Calculated properties

ZnSnPAs in I212121, +2% biaxial strain in the (001) plane, other dimensions held / DFT (PBE) / nearest-neighbor distance averaged over all atoms: 2.505 Å / smallest first-neighbour distance of arsenic: 2.530 Å / longest As–neighbour distance in the first coordination sphere: 2.665 Å
orthorhombic CuCo7 in Cmm2 / DFT (PBE) / net spin moment: 1.5 μ_B/atom